In2GaAl2As5 in Imm2, neutral Al-on-As antisite (site 1 of 5), 30-atom cell | r2SCAN | mean outward shift of the defect site's first shell of neighbours: 0.072 Å | largest shift of a host atom: 0.122 Å
ScAuOSe in P21, No. 4, neutral gold monovacancy (VAu) (2-fold site), 32-atom cell | r2SCAN | mean outward shift of the defect site's first shell of neighbours: 0.012 Å | largest shift of a host atom: 0.488 Å